According to optB88-vdW//rev-vdW-DF2, the decomposition of the AlF adsorbate to Al and F adatoms on tungsten (110) (remark: this method puts whole depositions too far uphill) has a reaction energy with each species adsorbed separately of 0.81 eV.

At the LC-ωPBE-D3(BJ)/SMD//B3LYP-D4 level, the aqueous cleavage of the Si-Si bond of SiH(SiH3)2-SiH3 (a cluster model of silicon) by water (helped by ethylenediamine) (3 further explicit waters, etchant at 1 mol/L, associative path) (remark: this method missed its lab check) shows a relative Gibbs energy of the post-reaction complex (25 °C, separated reactants as zero) of -25.3 kJ/mol.